* Sr₂PtRhO₆ (C2/m, no. 12): DFT-r2SCAN formation energy per atom -1.74 eV atom⁻¹
* V₂Mo₃Cr₂ (C2/m, no. 12): DFT-r2SCAN formation energy per atom 0.00 eV atom⁻¹
* Ca₃Ag₈Zn₃ (Immm, no. 71): DFT-r2SCAN formation energy per atom -0.20 eV atom⁻¹
* Li₃Ti₂V₂O₈ (C2/m, no. 12): r²SCAN+U formation energy per atom -2.72 eV atom⁻¹
* RbTbMo₂O₈ (P3̄m1, no. 164): DFT-r2SCAN formation energy per atom -2.61 eV atom⁻¹
* half-Heusler LiInSn (F-43m): DFT-r2SCAN formation energy per atom -0.27 eV atom⁻¹
* Y₄GaAsSe₂ (P2/m, no. 10): DFT-r2SCAN formation energy per atom -1.68 eV atom⁻¹
* BiInS (Pnma): r²SCAN+rVV10 formation energy per atom -0.48 eV atom⁻¹
* WCl4 (P-1): r²SCAN+U+rVV10 formation energy per atom -0.98 eV atom⁻¹ [experimental value: WCl4 (C2/m): formation enthalpy = -443.5 kJ/mol]
* Na₂VSiO₄(CO₃) (P2₁/m, no. 11): r²SCAN+U formation energy per atom -2.34 eV atom⁻¹
* KAg₂PSeS₃ (Cm, no. 8): DFT-r2SCAN formation energy per atom -0.56 eV atom⁻¹
* Y₃Ru₃Ga (Cmcm, no. 63): DFT-r2SCAN formation energy per atom -0.45 eV atom⁻¹
* Ca₄InSn₃ (Pmm2, no. 25): DFT-r2SCAN formation energy per atom -0.72 eV atom⁻¹
* ScPdCu (Cmcm, no. 63): DFT-r2SCAN formation energy per atom -0.59 eV atom⁻¹
* La₄Co₂Ag₅ (P2/m, no. 10): DFT-r2SCAN formation energy per atom -0.13 eV atom⁻¹
* RbTcO₃ (P1̄, no. 2): DFT-r2SCAN formation energy per atom -1.78 eV atom⁻¹
* MgAgZn₃ (P2₁/m, no. 11): DFT-r2SCAN formation energy per atom -0.07 eV atom⁻¹
* Fr2KGdAt6 (Fm-3m): r²SCAN+rVV10 formation energy per atom -1.43 eV atom⁻¹
* RbBa(NH₂)₃ (C2/c, no. 15): DFT-r2SCAN formation energy per atom -0.54 eV atom⁻¹
* KMo₂O₂Cl₇ (C2/c, no. 15): r²SCAN+U+rVV10 formation energy per atom -1.45 eV atom⁻¹
* PtZn₂Ga (C2/m, no. 12): DFT-r2SCAN formation energy per atom -0.40 eV atom⁻¹
* C₄H₁₂N₂O₁₃Sr₂ (P1̄, no. 2): r²SCAN+rVV10 formation energy per atom -1.11 eV atom⁻¹
* PdRuF₅ (P1̄, no. 2): DFT-r2SCAN formation energy per atom -1.64 eV atom⁻¹
* TlAuBr₂Cl₂ (C2/c, no. 15): r²SCAN+rVV10 formation energy per atom -0.65 eV atom⁻¹
* Y2C2F (C2/c): DFT-r2SCAN formation energy per atom -1.48 eV atom⁻¹
* BaAu6Sn4 (P-6): DFT-r2SCAN formation energy per atom -0.31 eV atom⁻¹
* LaAu₂GaSn (P4/nmm, no. 129): DFT-r2SCAN formation energy per atom -0.72 eV atom⁻¹
* Gd(OH)₂Cl (Pnma, no. 62): r²SCAN+rVV10 formation energy per atom -2.32 eV atom⁻¹
* AgCu₂TeO₆ (C2/c, no. 15): DFT-r2SCAN formation energy per atom -0.67 eV atom⁻¹
* Sc₄GeAs₂S (P2/m, no. 10): DFT-r2SCAN formation energy per atom -1.56 eV atom⁻¹
* Ba₂SrIn₃ (Cmmm, no. 65): DFT-r2SCAN formation energy per atom -0.53 eV atom⁻¹
* LuPu2O4 (Fd-3m): r²SCAN+U formation energy per atom -3.30 eV atom⁻¹